Calculated properties

When TmSc (P-6m2) is calculated with MACE-MPA-0 (machine-learned potential), the enthalpy of formation is 0.03 eV atom⁻¹. When a 2D sheet of ordered MoSe1.5Te0.5 is calculated with HSE06@PBE, the calculated bandgap energy is 1.79 eV.